Computed values

crystal & space group & case & functional & remark & surface energy σ [J/m^2] \\
\hline
(010) orthorhombic Sb$_{4}$Sr$_{3}$ surface & Fdd2 & - & r2SCAN+rVV10 & - & 0.58 \\
YPd2Sn & Fm-3m & (110) surface & r²SCAN & - & 1.05 \\
(20$\bar{2}$5) rhombohedral Mo$_{6}$Ni$_{7}$ surface & R$\bar{3}$m & - & r²SCAN & - & 2.78 \\
Ba3TlN & C2/m & (100) surface & r²SCAN & - & 0.32 \\
(22$\bar{4}$1) hexagonal AsTe$_{3}$V$_{3}$ surface & P6$_{3}$/m & - & r²SCAN & may be polar & 0.65 \\
(101) orthorhombic PdSbZr surface & Pnma & - & r²SCAN & - & 1.20 \\
ZnSnSb2 & I-42d & (102) surface & r²SCAN & - & 0.56 \\
(100) monoclinic CrFe$_{3}$O$_{16}$V$_{4}$ surface & C2 & - & r2SCAN+U & - & 0.81 \\
(001) tetragonal GaHf$_{4}$P surface & P4/mcc & - & r2SCAN+rVV10 & - & 2.32 \\
(102) tetragonal lithium aluminum selenide surface & I$\bar{4}$2d & - & r²SCAN & - & 0.59 \\
Cr3Ni7 & C2/m & (010) surface & r²SCAN & - & 2.46 \\
Zr3AlO & Pm-3m & (111) surface & r2SCAN+rVV10 & - & 1.68 \\